Calculations on ordered La$_3$GeSe$_{1.5}$S$_{0.5}$ (C2/m, #12) with r²SCAN+rVV10 yield a ⟨V$_{Bader}$⟩(La) of 23.5 Å^3, a ⟨V$_{Bader}$⟩(Ge) of 35.5 Å^3, a ⟨V$_{Bader}$⟩(Se) of 34.0 Å^3 and a ⟨V$_{Bader}$⟩(S) of 30.1 Å^3.